{"compound": "rhombohedral SSb4Te2", "space_group": "R-3m, #166", "method": "r2SCAN+rVV10", "atomic volume [Å3/atom]": 30.4}